DFT results

Boltzmann equation in PET-OMAD, on a structure that the potential relaxed and DFT didn't predicts that Ba$_{2}$(CN$_{2}$)Br$_{2}$ (C2/m, monoclinic) (temperature: 300) has a relative coherence contribution to the lattice thermal conductivity at room temperature (BTE, machine-learned potential) of 6 %, a 4ph share of the total scattering rate of heat-carrying phonons at room temperature (phonon BTE with an ML potential) of 17 % and a Λ$_{50}$ at room temperature (phonon BTE, MLIP) of 15.4 nm.

Boltzmann equation in PET-MAD, on a structure that the potential relaxed and DFT didn't gives KReO4 (I41/a) (temperature: 300) a relative coherence contribution to the lattice thermal conductivity at room temperature (BTE, machine-learned potential) of 22 %, a 4ph share of the total scattering rate of heat-carrying phonons at room temperature (phonon BTE with an ML potential) of 19 % and a Λ$_{50}$ at room temperature (phonon BTE, MLIP) of 9.7 nm.

Boltzmann equation in PET-MAD, on a structure that the potential relaxed and DFT didn't gives AgTaO$_{3}$ (silver tantalate) (R$\bar{3}$c, rhombohedral) (temperature: 300) a relative coherence contribution to the lattice thermal conductivity at room temperature (BTE, machine-learned potential) of 12 %, a 4ph share of the total scattering rate of heat-carrying phonons at room temperature (phonon BTE with an ML potential) of 13 % and a Λ$_{50}$ at room temperature (phonon BTE, MLIP) of 6.7 nm.

Boltzmann equation in PET-MAD, on a structure that the potential relaxed and DFT didn't predicts that Sr2BiVO6 (Cmc21) (temperature: 300) has a relative coherence contribution to the lattice thermal conductivity at room temperature (BTE, machine-learned potential) of 15 %, a 4ph share of the total scattering rate of heat-carrying phonons at room temperature (phonon BTE with an ML potential) of 10 % and a Λ$_{50}$ at room temperature (phonon BTE, MLIP) of 19.5 nm.